Computed values

bare Co(0001), surface Co atom (bonded to 9 Co, and to Al and Cl of the adsorbate; 0.1 Å above the adsorbate-free surface's top heavy atom) beside the adsorbed product of the step AlCl3 → AlCl2* + Cl*, coverage 1.19 per nm² / PBEsol ΔSCF on r²SCAN+rVV10 geometries (remark: its lab check passed, but had no case like this; its calibration, in a metal, may not carry over; the product may have lower forms; about the mean of a spin-split line) / Co 2p3/2 core-level binding energy (CLBE, Fermi-level reference, aligned to one measured peak): 778.12 eV
clean Cu(111) surface, Co atom (in C11H10Co2O5; bonded to 4 C, and to 3 Cu of the surface) of the adsorbed product of the step CCTBA → CO* + C11H10Co2O5* (CCTBA dissociates at its Co-C bond), θ = 1.14 nm⁻² / PBEsol ΔSCF on r²SCAN+rVV10 geometries (remark: its lab check passed, but had no case like this; its calibration, in a metal, may not carry over; the product may have lower forms; less sure for a transition metal in a compound) / Co 2p3/2 core-level binding energy (CLBE, Fermi-level reference, aligned to one measured peak): 779.30 eV